{"formula": "monoclinic HfO2", "sg": "P21/c", "case": "F on O's site next to a vacancy of O, in the lowest form on its migration path", "xc": "PBEsol", "remark": "the pair may not be bound; a rival form or path lies close; not checked against measurements", "lowest principal value of the elastic dipole (positive if it expands the crystal) (charge +3, Fermi level at the valence band top) [eV]": -8.8, "middle principal value of the elastic dipole (positive if it expands the crystal) (charge +3, Fermi level at the valence band top) [eV]": 1.7, "highest principal value of the elastic dipole (positive if it expands the crystal) (charge +3, Fermi level at the valence band top) [eV]": 8.8}
{"formula": "4H-silicon carbide", "sg": "P63mc", "case": "F_i, in the lowest form on its migration path", "xc": "PBEsol", "remark": "a rival form or path lies close; not checked against measurements", "lowest principal value of the elastic dipole (positive if it expands the crystal) (charge -1, Fermi level at the valence band top) [eV]": 10.6, "middle principal value of the elastic dipole (positive if it expands the crystal) (charge -1, Fermi level at the valence band top) [eV]": 10.6, "highest principal value of the elastic dipole (positive if it expands the crystal) (charge -1, Fermi level at the valence band top) [eV]": 15.4}
{"formula": "θ-aluminum oxide", "case": "Cu_i, in the lowest form on its migration path", "xc": "PBEsol", "remark": "not checked against measurements", "lowest principal value of the elastic dipole (positive if it expands the crystal) (charge +1, Fermi level at the valence band top) [eV]": 10.1, "middle principal value of the elastic dipole (positive if it expands the crystal) (charge +1, Fermi level at the valence band top) [eV]": 11.5, "highest principal value of the elastic dipole (positive if it expands the crystal) (charge +1, Fermi level at the valence band top) [eV]": 19.2}
{"formula": "zircon-type hafnium silicate", "case": "H_i-V_O, in its lowest form at each charge", "xc": "DD-r2SCAN", "remark": "the supercell may bias an open shell's anisotropy; a doubtful electronic state; not checked against measurements", "lowest principal value of the elastic dipole (positive if it expands the crystal) (charge -2, Fermi level at the valence band top) [eV]": -3.1, "middle principal value of the elastic dipole (positive if it expands the crystal) (charge -2, Fermi level at the valence band top) [eV]": 4.1, "highest principal value of the elastic dipole (positive if it expands the crystal) (charge -2, Fermi level at the valence band top) [eV]": 10.9}
{"formula": "beta-silicon nitride", "case": "O_N-C_N, in its lowest form at each charge", "xc": "r2SCAN", "remark": "not checked against measurements", "lowest principal value of the elastic dipole (positive if it expands the crystal) (charge 0) [eV]": -1.7, "middle principal value of the elastic dipole (positive if it expands the crystal) (charge 0) [eV]": 5.6, "highest principal value of the elastic dipole (positive if it expands the crystal) (charge 0) [eV]": 6.4}
{"formula": "cubic diamond (carbon)", "case": "V_C-As_C, in the lowest form on its migration path", "xc": "PBEsol", "remark": "depends on the cell's size; a rival form or path lies close; the same calculation in r2SCAN missed its lab check", "lowest principal value of the elastic dipole (positive if it expands the crystal) (charge -1, Fermi level at the valence band top) [eV]": -18.4, "middle principal value of the elastic dipole (positive if it expands the crystal) (charge -1, Fermi level at the valence band top) [eV]": 30.2, "highest principal value of the elastic dipole (positive if it expands the crystal) (charge -1, Fermi level at the valence band top) [eV]": 30.2}
{"formula": "zinc-blende indium phosphide", "case": "O_i, in the lowest form on its migration path", "xc": "HSE06", "remark": "the same calculation in r2SCAN missed its lab check", "lowest principal value of the elastic dipole (positive if it expands the crystal) (charge 0) [eV]": 3.0, "middle principal value of the elastic dipole (positive if it expands the crystal) (charge 0) [eV]": 3.2, "highest principal value of the elastic dipole (positive if it expands the crystal) (charge 0) [eV]": 12.2}
{"formula": "HfZrO4", "sg": "Pc", "case": "C on O's site next to a vacancy of O, an ordered alloy, in its lowest form at each charge", "xc": "HSE06", "remark": "not checked against measurements", "lowest principal value of the elastic dipole (positive if it expands the crystal) (charge +2, Fermi level at the valence band top) [eV]": 0.8, "middle principal value of the elastic dipole (positive if it expands the crystal) (charge +2, Fermi level at the valence band top) [eV]": 5.6, "highest principal value of the elastic dipole (positive if it expands the crystal) (charge +2, Fermi level at the valence band top) [eV]": 7.3}